Simulation summary

[RPBE//rev-vdW-DF2] elementary step CCHCHCHCHC* + O* → CCHCHCHCC* + OH* on Ir(100) (remark: not checked against measurements): reaction energy at infinite separation of the adsorbed species = -0.35 eV
[optB88-vdW//rev-vdW-DF2] the reaction CHCHCHCHCCH* → CHCCHCHCHC* + H* on Cu(111) (remark: not checked against measurements): reaction energy at infinite separation of the adsorbed species = -0.07 eV
[r²SCAN] Zr_i in amorphous Ru70Ta30, geometry-optimized from the largest cavities, site average (remark: this method missed its lab check; a learned potential made the glass; single hops understate the barrier to diffusion): Em of the easiest single hop = 2.02 eV
[ωB97M-V/C-PCM//B3LYP-D4] the aqueous cleavage of the In-O bond of InF2(H2O)-OIn(OH)2(H2O) (a cluster model of In2O3) by HF2⁻, 3 further explicit waters, etchant at 1 mol/L, a path on which the metal first binds the new group (remark: this method missed its lab check; includes the metal's uptake of water; the metal may hold too few waters; forms with a further bridge, which can be much lower, were left out): G(TS4) − G(separated reactants) for In-O cleavage at 25 °C = -89.3 kJ mol⁻¹, G(product complex) − G(separated reactants) at 25 °C = -112.7 kJ mol⁻¹